Calculated properties

Task: estimate the MEAM (force field) result for MnFe5 (P2/m, #10) (under biaxial strain of +1% in the (010) plane, other dimensions fixed).
Answer: total energy per atom referenced to zero strain 2.815 meV per atom and mean in-plane normal stress in the tension-positive convention 3.731 GPa

Q: What does HSE06@PBE give for GeSi3C4 (P3m1, #156) (under biaxial strain of -1.5% in the (0001) plane, other dimensions fixed)?
A: The calculated electronic band gap is 2.84 eV.

Task: estimate the r2SCAN result for WVO4 (Cmmm, #65) (+1% axial strain in the [010] direction).
Answer: calculated electronic band gap 0.00 eV

Task: estimate the LDA result for Sc2InN3 (C2/m).
Answer: shortest center-to-vertex distance in the N coordination polyhedron 2.163 angstrom and maximum first-shell bond length around nitrogen 2.347 angstrom

Task: estimate the revPBE result for TaPbSe2 (P-6m2, #187) (at p = 3 GPa).
Answer: calculated electronic band gap 0.00 eV
Experiment gives TaPbSe2 (P-6m2) at ambient pressure a band gap of 0 eV (a metal, no gap).

Task: estimate the BLYP result for Hf3TiO8 (Amm2, #38).
Answer: volume 11.5 A^3/atom

Q: What does PBEsol give for RuCo3 (R-3m, #166)?
A: The volume is 11.2 A^3/atom.

Q: What does PBE+U give for KNaFe2F7 (Imm2, #44)?
A: The E_f is -2.84 eV atom⁻¹.

Task: estimate the LDA result for wurtzite aluminum nitride (P6_3mc, #186).
Answer: C33 378.2 GPa and C44 115.8 GPa
In experiments on AlN (P63mc), the C33 is 395 GPa (hexagonal, single crystal, 298 K) and the C44 is 120 GPa (wurtzite, 300 K).

Q: What does LDA give for TaWMo3As5 (P3m1, #156)?
A: The calculated electronic band gap is 0.00 eV.

Q: What does PBE give for SnGe (Cm, #8) (ε_biax = +0.5% in the (001) plane)?
A: The a is 6.205 angstrom, the b-axis length is 5.644 angstrom, the c-axis lattice parameter is 11.03 angstrom, the mass per unit volume is 6.582 g cm⁻³, the mean nearest-neighbour (NN) spacing is 2.773 angstrom and the shortest center-to-vertex distance in the Ge coordination polyhedron is 2.688 angstrom.

Task: estimate the PBEsol result for wurtzite SiGe (P63mc).
Answer: me* 0.27 m₀

Task: estimate the PBEsol result for WNb2VO8 (Pm) (+1.5% uniaxial strain along [100]).
Answer: calculated electronic band gap 0.00 eV

Task: estimate the HSE06@PBE result for MgCdZn2O4 (P3m1, #156).
Answer: calculated electronic band gap 1.93 eV

Q: What does PBEsol give for Heusler MnNi2Si (remark: doubtful: the average over energy may be far from the value at the Fermi level itself, and can even change the other way)?
A: The N(E) within ~0.4 eV of EF is 0.651 states/eV per atom.

Q: What does PBEsol give for PZT 50/50 (P4mm, #99) (under biaxial strain of -3% in the (001) plane, other dimensions fixed)?
A: The mean nearest-neighbour (NN) spacing is 2.038 angstrom, the shortest center-to-vertex distance in the Ti coordination polyhedron is 1.770 angstrom and the maximum first-shell bond length around titanium is 1.770 angstrom.

Task: estimate the HSE06@PBE result for CaCdF4 (R-3m, #166).
Answer: calculated electronic band gap 6.27 eV

Q: What does PET-MAD-S 1.6 (machine-learned potential) give for In3AlSbAs3 (P3m1)?
A: The bulk modulus B is 55 GPa.

Task: estimate the MACE-MPA-0+D3(BJ) (machine-learned potential) result for Mg2ZnSTe2 (P3m1, #156) (remark: without LO-TO splitting).
Answer: maximum zone-center phonon frequency (no LO-TO splitting) 357 cm-1

Task: estimate the PET-OMAD-S (machine-learned potential) result for TiAl3-type Pd3In (initial space group I4/mmm, form 2).
Answer: volume 15.6 A^3/atom

Task: estimate the LDA result for K3NaFeCl6 (R-3m, #166).
Answer: net spin moment 0.36 μB per atom

Q: What does MACE-MPA-0 (machine-learned potential) give for Ti2CrN3 (P-3m1, #164)?
A: The E_f is -1.34 eV atom⁻¹.

Q: What does PBE+D2 give for SrZrCo4Ge4 (C2/m) (+2.25% biaxial strain in the (010) plane)?
A: The N(E) within ~0.2 eV of EF is 0.665 states/eV per atom.

Task: estimate the r2SCAN+D3(BJ) result for gold diantimonide (Fm-3m, #225).
Answer: N(E) within ~0.2 eV of EF 0.339 states/eV per atom, C11 91.58 GPa, C12 79.32 GPa and C44 -12.11 GPa